Computed values

Q: What does r2SCAN+U give for α-sodium cobalt oxide?
A: The phonon free energy at 50 K is 75 meV/atom, the phonon free energy at 100 K is 75 meV/atom, the phonon free energy at 200 K is 69 meV/atom, the phonon free energy at 298 K is 58 meV/atom, the phonon free energy at 600 K is -12 meV/atom and the phonon free energy at 1000 K is -159 meV/atom.